First-principles data

Crystal & System & Functional & Remark & Result \\
\hline
clean a-Al2O3 surface & etch step CHF3(g) → CF2 (near the surface, with no covalent bond to it) + F (on 1 Al) + H (on 1 O) (CHF3 breaking its C-F bond), supercell cross-section 1.11 nm² & r²SCAN+rVV10 & one patch of a glass that a learned potential made & ZPE correction to the reactant adsorption energy 0.03 eV; zero-point energy correction to the reaction energy relative to the separated reactants -0.07 eV \\
bare Si(100), with buckled dimers (p(2×2)) & reaction CoCp2 → Co(C5H5)* + C5H5* (dissociative adsorption), 1.18 nm² cell & r²SCAN+rVV10 & - & zero-point energy correction to the adsorption energy before reaction 0.07 eV \\
amorphous InGaZnO4 with 6.9 OH per nm² & reaction O-H* + SnMe(NMe2)3 → O-SnMe(NMe2)2* + HNMe2 (first ligand exchange), 1.16 nm² cell & r²SCAN+rVV10 & one patch of a glass that a learned potential made & zero-point energy correction to the adsorption energy before reaction 0.03 eV; ZPE(separated products) − ZPE(separated reactants) 0.01 eV \\
clean (110) facet of In0.5Ga0.5As & etch step COF2(g) → COF (on 1 As) + F (on 1 In) (COF2 breaking its C-F bond), supercell cross-section 1.46 nm² & r²SCAN+rVV10 & the adsorbed state is a chemically bound adduct; the alloy is an ordered stand-in; the path starts from an adduct & ZPE correction to the reactant adsorption energy -0.01 eV \\
glassy AlOF & ligand transfer F* + BBr3 → Br* + BFBr2, which hands Br to a top Al atom (originally bonded to 4 F and 2 O), 1.39 nm^2 surface supercell & r²SCAN+rVV10 & one site of one small amorphous model; the starting site has a lower form & zero-point correction to the adsorption energy before reaction 0.03 eV; ΔE_ZPE for the reaction, from isolated reactants to isolated products 0.01 eV \\
β-Si3N4(0001) with 6.0 NH2 and 6.0 NH per nm² & reaction N-H* + Mg(EtCp)2 → N-Mg(EtCp)* + EtCpH (first ligand exchange), 1.50 nm² cell & r²SCAN+rVV10 & a ligand has slipped in that state & zero-point energy correction to the adsorption energy before reaction 0.01 eV \\
bare (-111) surface of monoclinic ZrO2 & etch step *ZrF + HF(g) → *ZrF-F + H (on 1 O), where F is shared with Zr (HF splitting its H-F bond; once the site has reacted with 1 HF), 1.33 nm^2 surface supercell & r²SCAN+rVV10 & - & zero-point correction to the adsorption energy before reaction 0.06 eV; ZPE correction to the reaction energy (separated reactants → product) 0.11 eV \\
α-cristobalite SiO2(101) with 4.9 single silanols per nm² & reaction Mg-O-H* + ZnEt2 → Mg-O-ZnEt* + C2H6 (next cycle's ligand exchange; following O-H* + MgCp2 → O-Mg(C5H5)* + CpH and then O-Mg(C5H5)* + H2O → O-Mg(OH)* + CpH; the grafted Mg is bonded to two O and one OH of the surface), 1.63 nm² cell & r²SCAN+rVV10 & includes a rearrangement of the surface; other bonds change too; the starting surface has a lower form & zero-point energy correction to the adsorption energy before reaction 0.10 eV \\